HSE06+BSE gives tetragonal CS2 (P42/mnm, No. 136) a ground-state direct-exciton binding energy of 2.844 eV and a photon energy of the first optically allowed exciton resonance of 3.380 eV. HSE06+BSE predicts that monoclinic SnCaCl4 (C2/m, No. 12) (+3.6% biaxial strain in the (100) plane, other dimensions held) has a ground-state direct-exciton binding energy of 0.600 eV, a photon energy of the first optically allowed exciton resonance of 3.344 eV and a refractive index at 589 nm including excitonic effects of 2.168. HSE06+BSE predicts that monoclinic NbTaO5 (Cm, No. 8) (+4.5% shear strain between [001] and [010]) has a ground-state direct-exciton binding energy of 0.690 eV, a photon energy of the first optically allowed exciton resonance of 3.798 eV and a refractive index at 589 nm including excitonic effects of 2.132. HSE06+BSE predicts that zircon-type VLuO4 (-1.5% biaxial strain in the (001) plane) (remark: doubtful) has a ground-state direct-exciton binding energy of 1.000 eV and a refractive index at 589 nm including excitonic effects of 2.191. G0W0+BSE gives trigonal NaLaSeSO8 (P3m1, No. 156) (remark: doubtful) a ground-state direct-exciton binding energy of 2.084 eV, a photon energy of the first optically allowed exciton resonance of 6.444 eV and a refractive index at 589 nm including excitonic effects of 1.621. HSE06+BSE predicts that trigonal CdScCsF6 (P312, No. 149) has a ground-state direct-exciton binding energy of 2.195 eV, a photon energy of the first optically allowed exciton resonance of 5.123 eV and a refractive index at 589 nm including excitonic effects of 1.522. G0W0+BSE predicts that monoclinic NS (P21/c, No. 14) has a ground-state direct-exciton binding energy of 1.188 eV, a photon energy of the first optically allowed exciton resonance of 4.321 eV and a refractive index at 589 nm including excitonic effects of 2.262. Experiment gives it a refractive index of 2.046 (monoclinic). HSE06+BSE predicts that monoclinic ZrPbP2O8 (C2/m, No. 12) (on the lattice of BaZrP2O8) has a ground-state direct-exciton binding energy of 0.922 eV, a photon energy of the first optically allowed exciton resonance of 4.781 eV and a refractive index at 589 nm including excitonic effects of 1.930. HSE06+BSE predicts that monoclinic Ti2ZrSrO7 (C2, No. 5) (on the lattice of CaZrTi2O7) has a ground-state direct-exciton binding energy of 0.979 eV, a photon energy of the first optically allowed exciton resonance of 4.567 eV and a refractive index at 589 nm including excitonic effects of 2.146. HSE06+BSE gives SnW2O8 (P-3m1) a ground-state direct-exciton binding energy of 2.148 eV, a photon energy of the first optically allowed exciton resonance of 3.768 eV and a refractive index at 589 nm including excitonic effects of 1.826. HSE06+BSE gives ilmenite-type TiZnO3 (+1% biaxial strain in the (0001) plane) a ground-state direct-exciton binding energy of 0.423 eV, a photon energy of the first optically allowed exciton resonance of 4.428 eV and a refractive index at 589 nm including excitonic effects of 2.404. G0W0+BSE predicts that trigonal HfSrTeO6 (P312, No. 149) has a ground-state direct-exciton binding energy of 0.994 eV and a refractive index at 589 nm including excitonic effects of 1.862. HSE06+BSE predicts that tetragonal LaAsO4 (I41/amd, No. 141) (-3% biaxial strain in the (001) plane, other dimensions held) (remark: doubtful) has a ground-state direct-exciton binding energy of 0.839 eV and a refractive index at 589 nm including excitonic effects of 1.913. HSE06+BSE gives rhombohedral H6SeSBr2 (R3m, No. 160) a ground-state direct-exciton binding energy of 0.754 eV, a photon energy of the first optically allowed exciton resonance of 4.859 eV and a refractive index at 589 nm including excitonic effects of 2.250. HSE06+BSE gives trigonal KCsTeF6 (P312, No. 149) (+2.4% shear strain between [0001] and [11-20]) a ground-state direct-exciton binding energy of 2.194 eV, a photon energy of the first optically allowed exciton resonance of 3.227 eV, an optical absorption threshold at 10 per micron of 3.163 eV, a reflectance R at λ = 589 nm of 5.423 % and a RI at 589 nm of 1.607. HSE06+BSE gives tetragonal AlBa3O4F (I4/mcm, No. 140) a ground-state direct-exciton binding energy of 0.644 eV and a refractive index at 589 nm including excitonic effects of 1.965.